crystal	symmetry	system	theory	remark	top zone-centre optical mode [cm-1]
ordered Mg0.5Hg0.5Se0.5Te0.5	P3m1	-	MACE-MPA-0 (machine-learned potential)	without LO-TO splitting	263
RhCoAl2	P4/mmm	uniaxial strain ε = -1.5% along [100]	GGA-PBE	without LO-TO splitting	379